{"compound": "Li2PdBr6", "space_group": "P-31m", "system": "neutral Br vacancy, 27-atom cell", "method": "r2SCAN+rVV10", "net spin moment of the cell [μB]": 1, "largest spin moment on one atom [μB]": 0.445}
{"compound": "BaAl4O7", "space_group": "C2/c", "system": "neutral Al vacancy (site 2 of 2), 48-atom cell", "method": "PBEsol", "net spin moment of the cell [μB]": 3, "largest spin moment on one atom [μB]": 0.581}
{"compound": "FeCo₂PtN", "space_group": "P4/mmm, #123", "system": "neutral interstitial H atom, calculated in a cell of 30 atoms", "method": "HSE06", "net spin moment of the cell [μB]": 41.9, "largest spin moment on one atom [μB]": 3.236}
{"compound": "La₂C₂N₄O", "space_group": "C2/c, #15", "system": "Br atom occupying an O lattice site, 1-in-6 replacement", "method": "r²SCAN", "net spin moment of the cell [μB]": 1, "largest spin moment on one atom [μB]": 0.096}
{"compound": "cubic Cu₃N", "system": "Ir atom occupying a Cu lattice site, 1-in-24 replacement", "method": "PBEsol", "remark": "doubtful", "net spin moment of the cell [μB]": 0.218, "largest spin moment on one atom [μB]": 0.082}
{"compound": "NiPbF₆", "space_group": "R3̄, #148", "system": "Bi atom occupying a Pb lattice site, 1-in-4 replacement", "method": "LDA", "net spin moment of the cell [μB]": 8.998, "largest spin moment on one atom [μB]": 1.730}
{"compound": "TiCoPtAl", "space_group": "R3m, #160", "system": "neutral Ti vacancy, calculated in a cell of 32 atoms", "method": "PBEsol", "remark": "doubtful: the moment doesn't fit the electron count, so bands are partly filled on this k-mesh", "net spin moment of the cell [μB]": 5.214, "largest spin moment on one atom [μB]": 1.312}
{"compound": "Hg3AsS4Br", "space_group": "P63mc", "system": "In substituting for Hg, 1 in 12", "method": "PBEsol", "remark": "doubtful", "net spin moment of the cell [μB]": 0.102, "largest spin moment on one atom [μB]": 0.022}
{"compound": "K₄BeAs₂", "space_group": "R3̄m, #166", "system": "neutral K vacancy (4-fold site), calculated in a cell of 49 atoms", "method": "r²SCAN", "net spin moment of the cell [μB]": 1, "largest spin moment on one atom [μB]": 0.034}
{"compound": "SnGeSi₂O₈", "space_group": "Pm, #6", "system": "N atom occupying an O lattice site (site 2 of 8), N doping level: 12.5%", "method": "r²SCAN", "net spin moment of the cell [μB]": 1}
{"compound": "AcCuTeO₆", "space_group": "P312, #149", "system": "neutral O vacancy, calculated in a cell of 27 atoms", "method": "v2-sregTM", "net spin moment of the cell [μB]": 3.996, "largest spin moment on one atom [μB]": 0.964}
{"compound": "Al2SSe2", "space_group": "I41md", "system": "P substituting for S, 1 in 6", "method": "r2SCAN+rVV10", "net spin moment of the cell [μB]": 1, "largest spin moment on one atom [μB]": 0.460}
{"compound": "MnGa5", "space_group": "I4/mcm", "system": "Ge substituting for Ga (9-fold site), 1 in 20", "method": "r2SCAN+rVV10", "remark": "doubtful", "net spin moment of the cell [μB]": 9.912}
{"compound": "In₃AlN₄", "space_group": "Pm, #6", "system": "Hg atom occupying an Al lattice site (site 1 of 2), 1-in-4 replacement", "method": "r²SCAN", "net spin moment of the cell [μB]": 0.997, "largest spin moment on one atom [μB]": 0.365}
{"compound": "AgIn5S4Se4", "space_group": "P-42m", "system": "N substituting for Se, 1 in 8", "method": "r2SCAN+D3(BJ)-ATM", "net spin moment of the cell [μB]": 1, "largest spin moment on one atom [μB]": 0.711}
{"compound": "Ga₃Al₄P₇", "space_group": "R3, #146", "system": "neutral Ga vacancy, calculated in a cell of 28 atoms", "method": "r²SCAN", "net spin moment of the cell [μB]": 3, "largest spin moment on one atom [μB]": 0.387}
{"compound": "U3O8", "space_group": "P-62m", "system": "Hf substituting for U, 16.7% Hf", "method": "PBEsol", "net spin moment of the cell [μB]": 2, "largest spin moment on one atom [μB]": 0.395}
{"compound": "Rb₂SbF₅", "space_group": "Cmcm, #63", "system": "Ge atom occupying a Sb lattice site, 1-in-4 replacement", "method": "r²SCAN", "net spin moment of the cell [μB]": 1, "largest spin moment on one atom [μB]": 0.181}
{"compound": "orthorhombic BaTiO₃", "system": "Ce atom occupying a Ba lattice site, 1-in-6 replacement", "method": "r²SCAN", "remark": "doubtful: the moment doesn't fit the electron count, so bands are partly filled on this k-mesh", "net spin moment of the cell [μB]": 0.751, "largest spin moment on one atom [μB]": 0.938}
{"compound": "MnFe₂Ni", "space_group": "P6̄m2, #187", "system": "neutral Mn vacancy, calculated in a cell of 36 atoms", "method": "r2SCAN+rVV10", "remark": "doubtful", "net spin moment of the cell [μB]": 85.62}
{"compound": "ZrPdAs", "space_group": "P6₃/mmc, #194", "system": "Ti atom occupying a Zr lattice site (site 1 of 2), 1-in-16 replacement", "method": "r²SCAN", "remark": "doubtful: the moment doesn't fit the electron count, so bands are partly filled on this k-mesh", "net spin moment of the cell [μB]": 0.555, "largest spin moment on one atom [μB]": 0.864}
{"compound": "ZnIn₂S₂Se₂", "space_group": "P1, #1", "system": "As atom occupying a S lattice site (site 2 of 2), 1-in-10 replacement", "method": "TM", "net spin moment of the cell [μB]": 1, "largest spin moment on one atom [μB]": 0.334}
{"compound": "Y3NbO7", "space_group": "C2221", "system": "neutral Y vacancy (7-fold site), 44-atom cell", "method": "WC", "net spin moment of the cell [μB]": 3, "largest spin moment on one atom [μB]": 0.707}
{"compound": "BaZrO₃", "space_group": "I4/mcm, #140", "system": "Re atom occupying a Zr lattice site, 1-in-6 replacement", "method": "PBEsol", "remark": "doubtful: the moment doesn't fit the electron count, so bands are partly filled on this k-mesh", "net spin moment of the cell [μB]": 2.875, "largest spin moment on one atom [μB]": 1.411}
{"compound": "CsZnAs", "space_group": "P6₃/mmc, #194", "system": "neutral Zn-on-As antisite defect, calculated in a cell of 24 atoms", "method": "PBEsol", "remark": "doubtful: the moment doesn't fit the electron count, so bands are partly filled on this k-mesh", "net spin moment of the cell [μB]": 0.778, "largest spin moment on one atom [μB]": 0.059}
{"compound": "RbAg3Se2", "space_group": "P-3m1", "system": "Cl substituting for Se, 1 in 12", "method": "r2SCAN+D4", "net spin moment of the cell [μB]": 1, "largest spin moment on one atom [μB]": 0.154}
{"compound": "TiMnPtAl", "space_group": "F-43m", "system": "Sc substituting for Ti, 1 in 8", "method": "AM05", "remark": "doubtful: the moment doesn't fit the electron count, so bands are partly filled on this k-mesh", "net spin moment of the cell [μB]": 0.779, "largest spin moment on one atom [μB]": 0.151}
{"compound": "CdZn2O3", "space_group": "Pm", "system": "N substituting for O (site 4 of 6), 8.33% N", "method": "r2SCAN+D4", "net spin moment of the cell [μB]": 1, "largest spin moment on one atom [μB]": 0.585}
{"compound": "hexagonal CrSi₂", "system": "Cd atom occupying a Si lattice site, Cd doping level: 4.17%", "method": "LDA+SOC", "remark": "doubtful: the moment doesn't fit the electron count, so bands are partly filled on this k-mesh", "net spin moment of the cell [μB]": 0.998, "largest spin moment on one atom [μB]": 0.236, "largest orbital moment on one atom, in size [μB]": 0.003}
{"compound": "AgCdAlTe3", "space_group": "Cm", "system": "Co substituting for Al, 1 in 6", "method": "r2SCAN+rVV10", "remark": "doubtful: the moment doesn't fit the electron count, so bands are partly filled on this k-mesh", "net spin moment of the cell [μB]": 3.029, "largest spin moment on one atom [μB]": 2.329}
{"compound": "Mg2PN3", "space_group": "Cmc21", "system": "Ti substituting for Mg, 1 in 12", "method": "r2SCAN+rVV10", "net spin moment of the cell [μB]": 2, "largest spin moment on one atom [μB]": 1.308}
{"compound": "SrGeSe3", "space_group": "C2/m", "system": "neutral Sr vacancy, 30-atom cell", "method": "PBEsol", "remark": "doubtful: the moment doesn't fit the electron count, so bands are partly filled on this k-mesh", "net spin moment of the cell [μB]": 1.472, "largest spin moment on one atom [μB]": 0.115}